Computed values

ZrFeRhTl in F-43m was studied in GGA-PBEsol, where its K$_{0}$ equals 181 GPa.
Within SevenNet-0+D3(BJ) (machine-learned potential), BaPbBr in R-3m (at the lattice parameters of BaPbI) is found to have a K$_{0}$ of 9 GPa.
Within rev-vdW-DF2, ZrSeS$_{4}$ in P2/m is found to have a K$_{0}$ of 36 GPa.
Within PET-OMat-S (machine-learned potential), Nb$_{2}$PtNi$_{3}$ in Pmm2 is found to have a K$_{0}$ of 205 GPa.
Al$_{7}$P$_{2}$Bi$_{3}$Sb$_{2}$ in Cm was studied in PET-MAD-S 1.6 (machine-learned potential), where its K$_{0}$ equals 54 GPa.
Within SG4, Pt5ZnSi in P4/mmm is found to have a K$_{0}$ of 240 GPa.
Within SevenNet-l3i5 (machine-learned potential), Ti$_{2}$N$_{2}$Se in P6$_{3}$/mmc (at the lattice parameters of Hf$_{2}$N$_{2}$Se) is found to have a K$_{0}$ of 80 GPa.
Li$_{2}$HfBr$_{6}$ in P-31m was studied in r2SCAN+D3(BJ), where its K$_{0}$ equals 16 GPa.
Ti$_{2}$TaAl in P4/mmm was studied in EAM (force field) (remark: doubtful: it relaxed to a cell whose proportions differ from the given one's by over 8%), where its K$_{0}$ equals 97 GPa.
CuTi$_{4}$Al$_{5}$ in P4/mmm was studied in HSE06 hybrid DFT, where its K$_{0}$ equals 122 GPa.
Within PET-OMat-S (machine-learned potential), Hf$_{8}$Ir$_{4}$As$_{3}$P in Cm is found to have a K$_{0}$ of 147 GPa.
TiZr$_{6}$Bi in P-3 was studied in MACE-MPA-0 (machine-learned potential), where its K$_{0}$ equals 72 GPa.
Zn$_{4}$BiSe$_{2}$Cl in I4/mmm was studied in MACE-MPA-0 (machine-learned potential), where its K$_{0}$ equals 55 GPa.
Within SevenNet-0+D3(BJ) (machine-learned potential), BaPbI in R-3m is found to have a K$_{0}$ of 16 GPa.
Within PET-OMat-S (machine-learned potential), Nb$_{3}$Ni$_{2}$Si$_{3}$Ge in Cm is found to have a K$_{0}$ of 179 GPa.
Within SevenNet-0 (machine-learned potential), SrAu$_{3}$Al$_{2}$ in P6/mmm is found to have a K$_{0}$ of 87 GPa.
inverse Heusler Fe$_{2}$CoGe was studied in DFT-LDA, where its K$_{0}$ equals 249 GPa.
C1b MnPtSn was studied in GGA-PBEsol, where its K$_{0}$ equals 122 GPa.
MgHg$_{4}$Zn$_{2}$S$_{7}$ in Imm2 was studied in SevenNet-l3i5+D3(BJ) (machine-learned potential), where its K$_{0}$ equals 61 GPa.
Within PET-OMat-S (machine-learned potential), Ga4SbAs3 in P63mc is found to have a K$_{0}$ of 51 GPa.
Within EAM (force field), Ti3Co4Ag in P3m1 is found to have a K$_{0}$ of 138 GPa.
C$_{24}$H$_{15}$F$_{6}$O$_{8}$NS$_{8}$ in P-1 was studied in rVV10, where its K$_{0}$ equals 29 GPa.
Au$_{15}$AgSn$_{4}$ in P4/mmm (at the lattice parameters of Pd$_{15}$AgSn$_{4}$) was studied in r2SCAN meta-GGA, where its K$_{0}$ equals 280 GPa.
Within GGA-PBEsol, Zr3RuZn2 in I4/mmm (I4/mmm order with 67% unlike pairs) is found to have a K$_{0}$ of 139 GPa.